Simulation summary

The neutral V(Co) defect in orthorhombic Co4Hf3Si4 (Immm) (33-atom cell) was studied in r²SCAN, where its mean outward shift of the defect site's first shell of neighbours equals -0.013 Å and its largest shift of a host atom equals 0.088 Å.

Within r²SCAN, the neutral V(B) defect (site 1 of 3) in hexagonal CrB2 (P6_3/mmc) (48-atom cell) is found to have a mean outward shift of the defect site's first shell of neighbours of -0.089 Å and a largest shift of a host atom of 0.089 Å.

The neutral Se(Te) defect (site 2 of 5) in monoclinic Zn4Be2SeTe5 (Cm) (36-atom cell) was studied in r²SCAN, where its mean outward shift of the defect site's first shell of neighbours equals -0.137 Å and its largest shift of a host atom equals 0.150 Å.

Within r²SCAN, the neutral V(Mg) defect in rhombohedral Pt3Mg2Si (R-3m) (24-atom cell) is found to have a mean outward shift of the defect site's first shell of neighbours of -0.051 Å and a largest shift of a host atom of 0.548 Å.

Within PBEsol, the neutral V(Ba) defect (3-fold site) in monoclinic Ba2OFAt (C2/m) (30-atom cell) is found to have a mean outward shift of the defect site's first shell of neighbours of 0.588 Å and a largest shift of a host atom of 0.759 Å.

The neutral Hg(Zn) defect (site 2 of 3) in monoclinic Zn3Hg3SeTe5 (Pm) (24-atom cell) was studied in r²SCAN, where its mean outward shift of the defect site's first shell of neighbours equals 0.163 Å and its largest shift of a host atom equals 0.179 Å.

Within PBEsol, the neutral Cu(Mn) defect in tetragonal GaMnCu2Se4 (I-42m) (32-atom cell) is found to have a mean outward shift of the defect site's first shell of neighbours of -0.056 Å and a largest shift of a host atom of 0.061 Å.

Within r²SCAN, the neutral Zr(Ti) defect (site 2 of 3) in tetragonal Fe4Ti3Zr (P4/mmm) (32-atom cell) is found to have a mean outward shift of the defect site's first shell of neighbours of 0.044 Å and a largest shift of a host atom of 0.044 Å.

The neutral V(Hf) defect in tetragonal TiHfSb (P4/nmm) (24-atom cell) was studied in r²SCAN, where its mean outward shift of the defect site's first shell of neighbours equals -0.107 Å and its largest shift of a host atom equals 0.117 Å.

Within r2SCAN+rVV10, a neutral vanadium-on-Te antisite defect (site 1 of 4) in hexagonal VMo3Te8 (P-6m2) (36-atom cell) is found to have a mean outward shift of the defect site's first shell of neighbours of 0.234 Å and a largest shift of a host atom of 0.327 Å.

A neutral Sr vacancy in SrMg4Zn (Pmma) (48-atom cell) was studied in r²SCAN, where its mean outward shift of the defect site's first shell of neighbours equals -0.059 Å and its largest shift of a host atom equals 0.116 Å.

Within r²SCAN, the neutral Cs(K) defect in tetragonal CuKCs4O2Se (P4/mmm) (36-atom cell) is found to have a mean outward shift of the defect site's first shell of neighbours of 0.160 Å and a largest shift of a host atom of 0.160 Å.